Computed values

compound & system & method & remark & shortest axis of the pseudocubic unit cell [angstrom] & intermediate pseudocubic lattice parameter [angstrom] & max(apc, bpc, cpc) [angstrom] \\
\hline
Gd-doped tetragonal (P42/nmc) HfO2 with Gd on 6.25% of cation sites and compensating vacancies on 1.56% of O sites & film constrained in plane to the (111) net of the polar phase, biaxially strained by -1%, own lowest-energy orientation, alloy modeled by one Hf30Gd2O63 SQS & r2SCAN+rVV10 & not checked against measurements; the tetragonal cell is distorted, and is tetragonal only on average & 5.079 & 5.105 & 5.154 \\
orthorhombic antipolar HfO2 (space group No. 61, Pbca) containing titanium on 6.25% of its cation sites & film constrained in plane to the (111) net of the polar phase, biaxially strained by +3%, own lowest-energy orientation, alloy modeled by one Hf30Ti2O64 SQS & DFT (LDA) & not checked against measurements & 5.006 & 5.042 & 5.227 \\
tetragonal (P42/nmc) ZrO2 doped with 6.25 at.% Ti (cation basis) & film constrained in plane to the (111) net of the polar phase, biaxially strained by -1%, own lowest-energy orientation, alloy modeled by one Zr30Ti2O64 SQS & DFT (r2SCAN) & not checked against measurements & 5.079 & 5.082 & 5.252 \\
Er-doped tetragonal (P42/nmc) Hf0.5Zr0.5O2 with Er on 6.25% of cation sites and compensating vacancies on 1.56% of O sites & film constrained in plane to the (001) net of the polar phase, biaxially strained by 0%, own lowest-energy orientation, alloy modeled by one Hf15Zr15Er2O63 SQS & r2SCAN+rVV10 & not checked against measurements; the tetragonal cell is distorted, and is tetragonal only on average & 5.054 & 5.093 & 5.261 \\
polar orthorhombic (Pca21) ZrO2 with Ce on 6.25% of the cation sites & film constrained in plane to the (001) net of the polar phase, biaxially strained by -2%, own lowest-energy orientation, alloy modeled by one Zr30Ce2O64 SQS & DFT (r2SCAN) & not checked against measurements & 4.997 & 5.199 & 5.326 \\
Ga,F-codoped monoclinic Hf0.5Zr0.5O2 (P21/c) with Ga on 3.12% of cation sites and F on 1.56% of anion sites & zero stress, one Zr16Hf15GaO63F special quasirandom structure (SQS) & r2SCAN+rVV10 & not checked against measurements & 5.110 & 5.193 & 5.289 \\
antipolar orthorhombic (Pbca) Hf0.25Zr0.75O2 with Ge on 6.25% of the cation sites & stress-free, one quasi-random Zr23Hf7Ge2O64 cell & r2SCAN+rVV10 & not checked against measurements & 5.016 & 5.060 & 5.219 \\
monoclinic P21/c ZrO2 with 12.5% of the cation sites substituted by Mo and 6.25% left vacant for charge compensation & zero stress, one Zr26Mo4O64 special quasirandom structure (SQS) & DFT (LDA) & not checked against measurements & 5.043 & 5.149 & 5.250 \\
monoclinic (P21/c) HfO2 with Zr on 50% of the cation sites, with the dopants filling adjacent cation planes in turn, normal to the polar phase's b axis & stress-free, Hf16Zr16O64 cell & r2SCAN+rVV10 & - & 5.110 & 5.208 & 5.275 \\
polar Pca2₁ phase of HfO2 with 3.12 cat.% Ca and compensating vacancies on 1.56% of O sites & film constrained in plane to the (111) net of the polar phase, biaxially strained by +2%, own lowest-energy orientation, alloy modeled by one Hf31CaO63 SQS & DFT (r2SCAN) & not checked against measurements & 5.076 & 5.109 & 5.300 \\
polar orthorhombic (Pca21) ZrO2 with Ca on 3.12% of the cation sites and compensating vacancies on 1.56% of the O sites & clamped to the polar phase's (001) plane at -1% biaxial strain, in its own lowest orientation, one quasi-random Zr31CaO63 cell & DFT-PBEsol & not checked against measurements & 5.004 & 5.125 & 5.206 \\
Y-Ta co-doped m-ZrO2 (P21/c), 3.12 cat% Y and 3.12 cat% Ta & zero stress, one Zr30YTaO64 special quasirandom structure (SQS) & DFT (r2SCAN) & not checked against measurements & 5.157 & 5.227 & 5.332 \\
orthorhombic antipolar Hf0.5Zr0.5O2 (space group No. 61, Pbca) containing tin on 12.5% of its cation sites & zero stress, one Hf14Zr14Sn4O64 special quasirandom structure (SQS) & DFT (r2SCAN) & not checked against measurements & 5.024 & 5.078 & 5.242 \\
Hf0.5Zr0.5O2:Sr (3.12 cat%) in the monoclinic P21/c phase with compensating V_O on 1.56% of sites & film constrained in plane to the (111) net of the polar phase, biaxially strained by +2%, own lowest-energy orientation, alloy modeled by one Zr16Hf15SrO63 SQS & DFT (LDA) & not checked against measurements & 4.916 & 5.075 & 5.289 \\
polar Pca2₁ phase of HfO2 with 3.12 cat.% Sr and compensating vacancies on 1.56% of O sites & film constrained in plane to the (111) net of the polar phase, biaxially strained by -1%, own lowest-energy orientation, alloy modeled by one Hf31SrO63 SQS & r2SCAN+rVV10 & not checked against measurements & 5.005 & 5.049 & 5.221 \\
ZrO2:Sb (12.5 cat%) in the monoclinic P21/c phase with compensating V_O on 3.12% of sites & zero stress, one Zr28Sb4O62 special quasirandom structure (SQS) & DFT-PBEsol & not checked against measurements & 5.169 & 5.196 & 5.381 \\
P21/c ZrO2 with 12.5% of the cations replaced by Ce & film constrained in plane to the (001) net of the polar phase, biaxially strained by +2%, own lowest-energy orientation, alloy modeled by one Zr28Ce4O64 SQS & DFT-PBEsol & not checked against measurements & 5.199 & 5.204 & 5.395 \\
orthorhombic antipolar HfO2 (space group No. 61, Pbca) containing silicon on 6.25% of its cation sites & film constrained in plane to the (111) net of the polar phase, biaxially strained by 0%, own lowest-energy orientation, alloy modeled by one Hf30Si2O64 SQS & DFT-PBEsol & not checked against measurements & 4.987 & 5.031 & 5.201 \\
antipolar orthorhombic Hf0.5Zr0.5O2 (Pbca) with 6.25 cat.% Gd, 6.25 cat.% Ga and charge-compensating oxygen vacancies (3.12% of O sites) & zero stress, one Hf14Zr14Gd2Ga2O62 special quasirandom structure (SQS) & DFT (r2SCAN) & not checked against measurements & 5.049 & 5.111 & 5.248 \\
gadolinium- and scandium-doped HfO2 in the nonpolar Pbcn o-phase (3.12% and 3.12% of cation sites, respectively) with a compensating oxygen deficiency of 1.56% of the O sites & zero stress, one Hf30GdScO63 special quasirandom structure (SQS) & DFT (r2SCAN) & not checked against measurements & 4.934 & 5.223 & 5.701 \\
antipolar Pbca phase of ZrO2 with Al and Ta substituted on 3.12% and 3.12% of the cation sites, respectively & zero stress, one Zr30AlTaO64 special quasirandom structure (SQS) & DFT (LDA) & not checked against measurements & 4.973 & 5.017 & 5.191 \\
monoclinic (P21/c) Hf0.5Zr0.5O2 with Gd on 6.25% of the cation sites and compensating vacancies on 1.56% of the O sites & clamped to the polar phase's (001) plane at -2% biaxial strain, in its own lowest orientation, one quasi-random Hf15Zr15Gd2O63 cell & DFT (LDA) & not checked against measurements & 4.915 & 5.109 & 5.345 \\
Y-doped tetragonal (P42/nmc) HfO2 with Y on 6.25% of cation sites and compensating vacancies on 1.56% of O sites & film constrained in plane to the (001) net of the polar phase, biaxially strained by -2%, own lowest-energy orientation, alloy modeled by one Hf30Y2O63 SQS & r2SCAN+rVV10 & not checked against measurements & 4.934 & 5.113 & 5.140 \\
tetragonal (P42/nmc) HfO2 co-doped with La on 6.25% and Sc on 6.25% of the cation sites, with compensating vacancies on 3.12% of the O sites & zero stress, one Hf28La2Sc2O62 special quasirandom structure (SQS) & hybrid DFT (HSE06) & not checked against measurements; the tetragonal cell is distorted, and is tetragonal only on average & 5.098 & 5.104 & 5.175 \\